First-principles data

crystal, symmetry, system, theory, remark, net moment [μB per atom]
intermetallic Co4Pd3Ni3, #156, -, r²SCAN, -, 1.1
intermetallic Fe4CoGa5, #123, under biaxial strain of +2% in the (001) plane, BEEF-vdW, -, 0.3
ZnCoSe2 (zinc cobalt selenide), #115, -, optB88-vdW, not the ground state, 0.7
Co2Ag3Al3, P4/mmm, at 5 GPa, vdW-DF-cx, -, 0.1